DFT results

crystal	space group	system	theory	enthalpy of formation [eV atom⁻¹]	measured
cadmium ferrite (CdFe2O4)	-	-	r²SCAN+rVV10	-1.56	formation enthalpy = -1065 kJ/mol (298 K)
tetragonal calcium disilicide	-	-	DFT-r2SCAN	-0.41	CaSi2 (R-3m): formation enthalpy = -151.04 kJ/mol
cubic KSrTiRuO6	F-43m, #216	-	DFT-r2SCAN	-2.43	-
tetragonal DyPtAuIn	P4/nmm, #129	-	DFT-PBE	-0.81	-
triclinic KMo2O4	P-1, #2	-	r²SCAN+rVV10	-2.11	-
tetragonal YCoSi	P4/nmm, #129	non-spin-polarized	DFT-r2SCAN	-0.70	-
EuNiPt	P63/mmc	-	DFT-PBE	-0.60	-
orthorhombic BaTa2Se4	Cmm2, #35	-	r²SCAN+rVV10	-1.31	-